{"formula": "cubic Zr3MgN", "sg": "Pm-3m", "case": "(2 2 1) surface", "xc": "r2SCAN", "vacuum work function [eV]": 3.68}